H* + MoCl2* → HCl* + MoCl* on Si-terminated tetragonal MoSi2(112) / rev-vdW-DF2 / stretched Mo-Cl bond length in the TS geometry (bond breaking) 3.10 Å / TS Cl···H distance (bond formation) 1.31 Å / modulus of the imaginary harmonic frequency of the transition structure on a rigid slab 36 cm^-1 / net Bader charge of the adsorbate at the transition state -0.05 e / ZPE(TS) − ZPE(reactant state) -0.02 eV
the reaction Mo(NH)Cl3* → Mo(NH)Cl2* + Cl* on Mo/N-terminated β-Mo2N(001) / rev-vdW-DF2 (remark: the program warned about an electronic state) / stretched Mo-Cl bond length in the TS geometry (bond breaking) 3.35 Å / modulus of the imaginary harmonic frequency of the transition structure on a rigid slab 79 cm^-1 / net Bader charge of the adsorbate at the transition state -1.40 e / ZPE(TS) − ZPE(reactant state) -0.02 eV
reaction MoCpCl2* → MoCpCl* + Cl* on Mo(110) / rev-vdW-DF2 (remark: the saddle has no imaginary mode on a rigid slab; the saddle is mainly another motion than the bond's breaking) / stretched Mo-Cl bond length in the TS geometry (bond breaking) 2.58 Å / net Bader charge of the adsorbate at the transition state -0.97 e / ZPE(TS) − ZPE(reactant state) -0.01 eV